Calculated properties

LDA predicts that Au2Te2Se [C2/m] has a density of states within about 0.2 eV of the Fermi level of 0.481 states/eV per atom.

LDA gives Ni2Ge [P63/mmc] (+2% (0001) biaxial strain) a density of states within about 0.2 eV of the Fermi level of 0.591 states/eV per atom, an energy relative to the unstrained cell of 12.52 meV/atom and a mean in-plane stress, positive in tension of 8.843 GPa.

HSE06 predicts that In2Al3N3P2 [R3m] (on the lattice of Ga2Al3N3P2) has a density of states within about 0.2 eV of the Fermi level of 0.069 states/eV per atom.

WC predicts that hexagonal VSi2 (-1% (11-20) biaxial strain) has a density of states within about 0.2 eV of the Fermi level of 0.565 states/eV per atom.

HSE06 predicts that MgCu3B [Amm2] has a density of states within about 0.2 eV of the Fermi level of 0.271 states/eV per atom.

PBEsol gives MnCuZn6 [P4/mmm] (+1% (001) biaxial strain) (remark: doubtful: it relaxed to a cell whose proportions differ from the given one's by over 8%) a density of states within about 0.2 eV of the Fermi level of 0.390 states/eV per atom, a spin polarisation near the Fermi level of -27.70 %, a largest spin moment on one atom of 2.934 μB, an energy relative to the unstrained cell of 0.409 meV/atom and a mean in-plane stress, positive in tension of 0.222 GPa.

LDA gives anti-CdI2-type Ti2O a density of states within about 0.2 eV of the Fermi level of 0.364 states/eV per atom and a mean Fermi velocity of 3.601 10⁵ m/s.

r2SCAN predicts that Zr4AlSn [I422] has a density of states within about 0.2 eV of the Fermi level of 0.726 states/eV per atom, a Drude plasma energy (mean over directions) of 3.062 eV, a Drude plasma energy (in the basal plane) of 3.010 eV, a Drude plasma energy (along c) of 3.164 eV, a resistivity times mean free path, ρλ (mean over directions) of 17.69 10⁻¹⁶ Ω m² and a resistivity times mean free path, ρλ (in the basal plane) of 17.74 10⁻¹⁶ Ω m².

MS1 gives Sc2Ni2Si [Immm] a density of states within about 0.2 eV of the Fermi level of 0.744 states/eV per atom.

vdW-DF-cx predicts that CoNiCuSn2 [P3m1] (-2% (11-20) biaxial strain) has a density of states within about 0.2 eV of the Fermi level of 0.590 states/eV per atom, an energy relative to the unstrained cell of 9.195 meV/atom and a mean in-plane stress, positive in tension of -5.090 GPa.

r2SCAN predicts that LaAuSn [P63mc] (-2% (0001) biaxial strain) (remark: doubtful: the average over energy may be far from the value at the Fermi level itself, and can even change the other way) has a density of states within about 0.2 eV of the Fermi level of 0.381 states/eV per atom.

r2SCAN gives La2InSn [P4/mmm] (using the La2InGa cell parameters) a density of states within about 0.2 eV of the Fermi level of 0.959 states/eV per atom and a mean Fermi velocity of 3.525 10⁵ m/s.